Computed values

According to unimolecular rate theory on ωB97M(2)//PBE0-D3(BJ), gaseous Al(CH2CHCH2)(CH3)2 (10 Pa in 100 Pa of N2) (remark: the same calculation in ωB97M-V missed its lab check on main-group rates) has a log10(k_max / s⁻¹) for total one-step unimolecular decomposition at 100 °C, with k_max an upper bound of -13.8, a log10(k_max / s⁻¹) for total one-step unimolecular decomposition at 200 °C, with k_max an upper bound of -8.1, a log10(k_max / s⁻¹) for total one-step unimolecular decomposition at 300 °C, with k_max an upper bound of -4.4, a log10(k_max / s⁻¹) for total one-step unimolecular decomposition at 400 °C, with k_max an upper bound of -1.7 and a lower bound on the temperature at which the total one-step unimolecular decomposition rate reaches 0.01 s⁻¹ of 390 °C.

According to r2SCAN meta-GGA, a freestanding 0.22 nm thick membrane with (110) surface orientation, made of molybdenum [Im3̄m] (1 atomic layer, 300 K, current along [1-1-1]) (remark: not checked against measurements; the relaxation wasn't fully converged; magnetic here, unlike the bulk, perhaps spuriously; functionals differ widely on its moments) has a ballistic Landauer conductance per width of 8.93 G₀/nm, a specific ballistic conductance G_b/A of 3.10 ×10¹⁵ S/m², a ballistic conductance per area normalized to the bulk value of 2.58, a bulk-normalized conductivity (CRTA, same τ as bulk) of 2.22 and a percentage of ballistic conductance carried by majority-spin electrons of 52 %.

At the HSE06-D3(BJ)//r²SCAN+rVV10 level, a full inhibitor layer of bis(dimethylamino)dimethylsilane (bound by SiMe2(NMe2)2 + 2 H* → SiC4H13N* + C2H7N) on OH-terminated a-WO₃ (4.1 OH/nm²) as a model for tungsten native oxide (1.46 nm² cell, 2.0 molecules per nm²) (remark: r2SCAN+rVV10 missed its lab check on layers' densities and losses; one patch of a glass that a learned potential made; the first product reacted further) shows a layer-averaged reaction energy per molecule of -1.34 eV and a reaction energy of putting back the most weakly held molecule of -0.78 eV.

According to r²SCAN+rVV10, one H₂O molecule on free-standing nanoporous graphene (one C6 ring removed, 6 pore-edge C atoms replaced by N) (dissociated and chemisorbed) (remark: one such state, which may not be the lowest) has a maximum atomic displacement in the sheet of 0.07 Å.

At the DFT-LDA level, anatase-phase TiO₂ in which 1 In and 1 V replace Ti atoms in a cell of 8 formula units (lowest arrangement found, stress-free, space group Cmm2, the ideal anatase cell's axes a ≤ b, single domain at 0 K and fixed strain) (remark: the same calculation in r2SCAN+rVV10 missed its lab check; the cell is polar, so this may be a frozen ferroelectric's response) shows an average static permittivity ⟨ε_s⟩ of 43.2, a static ε_r (E ∥ a) of 70.0, a static relative permittivity along the b axis of 40.1 and a total (ionic + electronic) dielectric constant in the c direction of 19.6.

At the scalar-relativistic MP2 level, an isolated neutral Ba–Os atom pair (lowest electronic state found, relative to the separate atoms) (remark: not checked against measurements; less sure, as one determinant describes the pair poorly) shows a potential energy of interaction with the atoms 1 Å apart of 329.1 eV.

According to PW6B95-D3(BJ)//ωB97X-D3(BJ), the reactant complex of the gas-phase abstraction MoO2F2 + H → MoO2F + HF (doublet) (remark: not checked against measurements) has an enthalpy change from the free reactants at 298 K of -0.6 kJ/mol.

According to DFT (PBEsol), Ga2O3 [C2/m] (β-gallia-type structure, axes b < c < a, β = 104°, in uniaxial strain normal to (001), lateral lattice held) (remark: not checked against measurements; in r2SCAN an instability sets in before the peak) has a σ_ideal (uniaxial strain, first true-stress peak) of 28.7 GPa and an ε_eng at peak tensile stress of 12 %.

According to r²SCAN on r²SCAN+rVV10 geometries, a C atom (bonded to 3 H and Al; one of 2 alike) of intact adsorbed AlMe2Cl on pristine MgO(100) (coverage 0.71 per nm²) has an atoms-in-molecules (AIM) charge on C in the ground state of -0.72 e, a Bader charge on core-ionised C, counting the hole's positive charge of -1.36 e and an increase in the adsorbate's Bader electron population with the core hole (an overestimate of the charge transfer) of 0.10.

At the ωB97X-D3(BJ) level, gaseous Ru(OSiH2OSiH2OSiH2OSiH2CH2CH3)Cp(CO)2 shows an electric dipole magnitude of 6.74 D.

According to rev-vdW-DF2, CH2NHC adsorbed on Ir(111) has a shortest C–Ir bond length between adsorbate and surface of 1.96 Å, a shortest N–Ir bond length between adsorbate and surface of 2.20 Å, a longest intra-adsorbate C-N bond length of 1.50 Å, an adsorbate N–H bond length of 1.03 Å and an adsorbate C–H bond length of 1.10 Å.

At the ωB97M-V//ωB97X-D3(BJ) level, the gas-phase dissociative electron attachment e⁻ + PhCN → C7H4N (SMILES N#Cc1[c]cccc1) + H⁻ (parent molecule: benzonitrile) (remark: not checked against measurements) shows a reaction threshold energy from thermochemistry at 0 K of 4.12 eV.

According to RPBE//rev-vdW-DF2, adsorbed RhCl(CO)₂ on Rh(111) with preadsorbed Cl at 3.0 atoms/nm² (1.01 nm² cell) (remark: the same calculation in rev-vdW-DF2 missed its lab check on clean surfaces) has an energy of adsorption (negative = exothermic) of -1.64 eV and a shift in adsorption energy vs. the clean surface (positive if weaker) of 0.28 eV.

At the rev-vdW-DF2 level, the reaction BH2F* → BH2* + F* on Ru(0001) (remark: this method missed its lab check; a bond is so stretched that an adsorbate may be little more than its pieces) shows an activation energy (E_a) relative to the adsorbed reactant state of 1.36 eV.

At the r²SCAN+rVV10 level, wurtzite AlN co-doped with Mg (12.5% of cation sites) and Si (12.5% of cation sites) (stress-free, one quasi-random Al36Mg6Si6N48 cell, lowest unconstrained path found for polarization reversal in 48 formula units) (remark: not checked against measurements) shows a ferroelectric switching barrier of 78.2 meV per formula unit.

At the one-shot HSE06 on r²SCAN+rVV10 orbitals and geometries level, an isolated slab with 5 metal-atom layers built from bulk P21/c Hf₀.₅Zr₀.₅O₂ in the (1̄11) orientation (Hf and Zr in alternate planes, bare) (remark: not checked against measurements; the k-mesh can miss a band edge) shows an ionisation energy (mean of both faces) of 7.58 eV, an average electron affinity (EA) of the top and bottom surfaces of 2.40 eV and a calculated band gap (counting any surface states) of 5.18 eV.

At the r²SCAN on r²SCAN+rVV10 geometries level, the adsorbed product of the step Si-H* + ZrCl4 → Si-ZrCl3* + HCl on (2×1)-reconstructed Si(100) surface with each dimer atom capped by one H (coverage 0.85 per nm²) (remark: the product may have lower forms) shows an adsorbate-induced VL shift vs. the surface before adsorption of 0.15 eV.

At the scalar-relativistic MP2 level, an isolated neutral Sc–Zn atom pair (lowest electronic state found, spin-unrestricted) (remark: unlike r2SCAN's) shows a number of excess majority-spin electrons at a distance of 0.45 Å of 1, a number of excess majority-spin electrons at a distance of 1.3 Å of 1, a number of excess majority-spin electrons at a distance of 1.4 Å of 1, a number of excess majority-spin electrons at a distance of 2.4 Å of 1 and a number of excess majority-spin electrons at a distance of 2.6 Å of 1.

At the rev-vdW-DF2//r²SCAN+rVV10 level, the removal of one surface atom as Ni(g) on initially unpassivated NiAl(110) with hydrogen adsorbed to an areal density of 17.3 atoms/nm² (0.92 nm² cell) (remark: not checked against measurements; an upper bound) shows a removal energy of the most easily removed site found, with surface species providing any ligands of 5.53 eV.

According to r²SCAN-D4/SMD//B3LYP-D4 with no outer waters, the exchange reaction H₄SiO₄ + [SiO(OH)₃]⁻ ⇌ H₂O + [Si(H₂SiO₄)(OH)₃]⁻ in aq. solution (ligand, in any protonation state: silicate) (remark: not checked against measurements, and ωB97M-V/SMD's mean absolute error on binding constants is 8.1 log units) has a log K value for the reaction at 25 °C of 3.6.

According to r2SCAN meta-GGA, As_Si–Hf_Si in alpha-quartz silicon dioxide [P3₂21] (charge +1) has a Bader partial charge q on one silicon atom lying 4.7 Å from the defect center of 3.22 e.

At the DFT (PBEsol) level, the band of the bend of OH bonded to two Hf (the 2nd highest in wavenumber of 5 such; 2 modes per cell) at the reacting site after the step (O)2HfCl2* + H2O → (O)2HfCl(OH)* + HCl (earlier: HfCl4 binds at O-H and loses Cl as HCl, then the grafted group loses Cl as HCl to another O-H) on hydroxylated m-HfO₂(1̄11) with 2.3 terminal and 2.3 bridging OH groups per nm² (1.3 nm² cell) (remark: such values missed their lab check in r2SCAN+rVV10; the product may have lower forms) shows a mean harmonic wavenumber weighted by IR intensity of 1023 cm⁻¹.

According to PBE0-D3(BJ)//ωB97X-D3(BJ), gaseous Ga(OiPr)2 (name: diisopropoxogallium) (remark: not checked against measurements) has a first vertical ionization energy of 7.70 eV, an AIE of 6.81 eV, an electron affinity (vertical) of 1.35 eV, an EA (adiabatic) of 2.18 eV and a vertical photodetachment energy of the anion of 2.67 eV.

According to PBE0-D3(BJ)/SMD//B3LYP-D4 with 12 explicit outer waters, the dissociation of [CrCl₂(H₂O)₄]⁺ into [CrCl₂(OH)(H₂O)₃] and H⁺ in aqueous solution (remark: the same calculation in ωB97M-V/SMD missed its lab check; the method's mean absolute error on like measurements is 2.2 log units) has an ionisation constant pKa at 25 °C of 4.9.

According to rev-vdW-DF2//r²SCAN+rVV10, Et2O adsorbed on hydroxylated α-Al2O3(0001), with 15.3 bridging OH per nm² (coverage 0.73 per nm², intact) (remark: not checked against measurements) has an adsorption energy, defined as E(adsorbate/surface) − E(surface) − E(free adsorbate) of -0.63 eV.

According to DFT (PBEsol), wurtzite Al₀.₇₅Sc₀.₂₅N with substitutional Mg (4.17% of cations) and substitutional O (4.17% of anions) (stress-free, one quasi-random Al34Sc12Mg2N46O2 cell) (remark: not checked against measurements) has a lattice constant a of 3.234 Å and a unit-cell parameter c of 4.996 Å.

According to r2SCAN meta-GGA, Sc on Ga's site next to a vacancy of Ga in wurtzite GaN [P63mc] (net spin 3 μB at charge 0 and 2 μB at charge -1) (remark: the spin is unsure; such energies were too low in their lab check) has a vertical emission energy for radiative electron capture at charge state 0 of 1.11 eV, a vertical defect-to-conduction-band transition energy, initial charge -1 of 1.91 eV, a vertical transition energy for radiative hole capture, initial charge state -1 of 0.46 eV and an E_opt (vertical), hole photoionization to the valence band from charge 0 of 1.25 eV.

According to ωB97X-D3(BJ), gaseous SnHCl (name: chlorohydridotin) has a harmonic normal-mode frequency no. 1 of 3 counted from the lowest of 362 cm⁻¹, a harmonic normal-mode frequency no. 2 of 3 counted from the lowest of 618 cm⁻¹ and a harmonic normal-mode frequency no. 3 of 3 counted from the lowest of 1769 cm⁻¹.

At the r²SCAN with semicore states level, an O atom (bonded to 1 In and 2 Ga at 1.82 to 2.15 Å) in amorphous InGaZnO4 of low density (5.24 g/cm³) (defect-free, quenched sample 6) (remark: such values missed their lab check; a learned potential made the glass) shows a ¹⁷O QCC (C_Q) of 5.54 MHz.

At the rev-vdW-DF2 level, OH adsorbed on the O-precovered (10.4 nm⁻²), Ni/Si-terminated NiSi(111) surface (1.16 nm² cell) (remark: the surface itself rearranges; the layer rearranges into a lower form than its reference; the search may have missed a lower arrangement of the layer; may include a further rebuilding of the surface) shows a shortest O–Si bond length between adsorbate and surface of 1.64 Å and an adsorbate O–H bond length of 0.97 Å.

At the rev-vdW-DF2 level, CH₃C(CH₂)C(CH₃)CH₃ on the Al-terminated (100) surface of RuAl shows a shortest C–Al bond length between adsorbate and surface of 2.17 Å and a largest C-C bond length inside the adsorbate of 1.52 Å.

At the scalar-relativistic r²SCAN level, an isolated neutral Hf–Re atom pair (lowest electronic state found, head-on collision, by centre-of-mass energy) (remark: not checked against measurements) shows a distance of closest approach at 300 eV of 0.972 Å, a distance of closest approach at 1000 eV of 0.753 Å and a distance of closest approach at 3000 eV of 0.575 Å.